Computed values

According to PET-OMat-S (machine-learned potential), AgTeS (space group P1) has an elastic Debye temperature of 143.6 K.

At the DFT-PBEsol level, the sodium aluminum selenide NaAlSe₂ (space group R3̄m) shows an elastic Debye temperature of 337.3 K.

At the DFT-PBEsol level, the Sc-Pd-Ag compound ScPd₂Ag (space group P4/mmm) shows an elastic Debye temperature of 335.9 K.

At the DFT-PBEsol level, LiAgCaPbBr6 (space group R3) shows an elastic Debye temperature of 135.7 K.